{"formula": "CoTeBr", "sg": "C2/m", "case": "sheet, 1 layer", "xc": "HSE06 hybrid DFT", "calculated E_g^dir [eV]": 2.146}
{"formula": "Pb3CdSeTe3", "sg": "Amm2", "case": "(010) surface, 13.2 Å film", "xc": "HISS", "remark": "doubtful: the cell's symmetry or starting geometry may have kept it from a lower structure", "calculated E_g^dir [eV]": 0.970}
{"formula": "ordered PtS0.75Se1.25", "sg": "Pm, No. 6", "xc": "r2SCAN+D3(BJ)", "calculated E_g^dir [eV]": 0.590}
{"formula": "Si2GeN4", "sg": "P21/m", "xc": "GLLB-SC", "calculated E_g^dir [eV]": 5.918}
{"formula": "Sc2Te3 (scandium(III) telluride)", "sg": "Fddd, No. 70", "case": "(100) facet, 8.1 Å film", "xc": "r2SCAN meta-GGA", "calculated E_g^dir [eV]": 0.800}
{"formula": "beta-silver cadmium iodide", "sg": "I-42m, No. 121", "case": "(101) facet, 5.7 Å film", "xc": "HISS", "calculated E_g^dir [eV]": 4.043}
{"formula": "MgCd3S2Te2", "sg": "Cm", "case": "(010) surface, 8.7 Å film", "xc": "DFT (PBEsol)", "calculated E_g^dir [eV]": 1.807}
{"formula": "PbSnS2", "sg": "Pmmn, No. 59", "case": "(100) facet, 8.2 Å film", "xc": "HSE06 hybrid DFT", "calculated E_g^dir [eV]": 1.667}
{"formula": "TlHfS2Cl", "sg": "P21/m, No. 11", "case": "(010) facet, 12.8 Å film", "xc": "HSE06 hybrid DFT", "calculated E_g^dir [eV]": 2.170}
{"formula": "Pb2O3 (lead sesquioxide)", "sg": "P21/c, No. 14", "xc": "HSE06 hybrid DFT", "calculated E_g^dir [eV]": 2.276}
{"formula": "ordered Mg0.4Cd0.6S0.2Te0.8", "sg": "Cm, No. 8", "case": "(010) facet, 4.5 Å film", "xc": "HSE06 hybrid DFT", "calculated E_g^dir [eV]": 3.188}
{"formula": "Ca4GeS5", "sg": "I4, No. 79", "case": "(100) facet, 8.9 Å film", "xc": "r2SCAN meta-GGA", "calculated E_g^dir [eV]": 2.802}
{"formula": "Na5InO4", "sg": "Pmmn", "case": "(001) surface, 10.9 Å film", "xc": "HSE06 hybrid DFT", "calculated E_g^dir [eV]": 2.607}
{"formula": "ordered GeSe0.5Te0.5", "sg": "R3m, No. 160", "case": "(11-20) facet, 6.1 Å film", "xc": "DFT (PBEsol)", "calculated E_g^dir [eV]": 0.747}
{"formula": "ScGaO3", "sg": "C2/c", "xc": "HISS", "calculated E_g^dir [eV]": 6.428, "hole effective mass (harmonic mean over directions) [m_0]": 2.115}
{"formula": "Cu2SiSeTe2", "sg": "Cmc21", "case": "(010) surface, 3.5 Å film", "xc": "HSE06 hybrid DFT", "calculated E_g^dir [eV]": 2.153}
{"formula": "MgZn2Se2Te", "sg": "Imm2, No. 44", "case": "(100) facet, 8.3 Å film", "xc": "DFT-LDA", "calculated E_g^dir [eV]": 2.207}
{"formula": "ordered Hf0.5Zr0.5SnS4", "sg": "I-4m2, No. 119", "case": "(100) facet, 8.3 Å film", "xc": "r2SCAN meta-GGA", "calculated E_g^dir [eV]": 0.890}
{"formula": "YTeBr", "sg": "Pmmn, No. 59", "case": "two-dimensional structure, 2 layers", "xc": "HSE03", "calculated E_g^dir [eV]": 2.060}
{"formula": "Ge3Si2C", "sg": "P3m1", "case": "(11-20) surface, 3.7 Å film", "xc": "HSE06 hybrid DFT", "calculated E_g^dir [eV]": 1.235}
{"formula": "TeSe5", "sg": "C2, No. 5", "case": "(100) facet, 21.1 Å film", "xc": "r2SCAN meta-GGA", "calculated E_g^dir [eV]": 0.717}
{"formula": "ordered Hf0.75Zr0.25Se1.5Te0.5", "sg": "Cm, No. 8", "case": "two-dimensional structure, 2 layers", "xc": "r2SCAN meta-GGA", "calculated E_g^dir [eV]": 0.246}
{"formula": "MgInBr3", "sg": "Pnma", "case": "(001) surface, 22.7 Å film", "xc": "HSE06@PBE", "calculated E_g^dir [eV]": 2.957}
{"formula": "ordered Mg0.25Cd0.5Zn0.25S", "sg": "R3m, No. 160", "case": "(11-20) facet, 6.0 Å film", "xc": "HISS", "calculated E_g^dir [eV]": 3.656}